DFT results

With DFT (r2SCAN), we obtain for Cr9CoB6 (space group I4/m) a formation enthalpy of -0.27 eV atom⁻¹.

Calculations on Ir2LaGe2 (space group #129) with r2SCAN+rVV10 yield a magnetization M of 0.00 μB per atom.

With r2SCAN+rVV10, we obtain for Bi4O9B2 (space group #14) a B0 of 88 GPa.

Calculations on the dilute limit of Mo doping in Co4Fe3Ge2 (space group #164) with DFT (r2SCAN) yield an enthalpy of dissolution per Mo atom of 0.62 eV, a solution energy of Mo at the solubility limit of 0.99 eV and a relaxation volume of the Mo solute of 5.5 Å3.

With the study of adsorption in BEEF-vdW (on RPBE's structures), we obtain for the (211) surface plane of Au (space group #229) a BEEF-vdW ensemble uncertainty in the H adsorption energy of 0.16 eV, a BEEF-vdW uncertainty in the adsorption energy of OOH of 0.30 eV and a standard deviation of E_ads(H) − E_ads(OOH) over the BEEF-vdW ensemble of 0.34 eV.

Calculations on the (331) surface of TlBa2SbO6 (space group Fm-3m) with DFT (r2SCAN) (remark: may be polar) yield an E_surf of 1.11 J/m².

Calculations on VTi4Ge3 (space group #140) with DFT (r2SCAN) yield a V/N of 15.4 Å³ per atom.

With DFT (r2SCAN), we obtain for the (110) surface of AlN (space group F-43m) an ionization energy of 5.81 eV. As measured, AlN (P63mc) has an ionisation energy of 9.5 eV (air-exposed epitaxial film, unchanged after sputter and anneal, synchrotron ARUPS).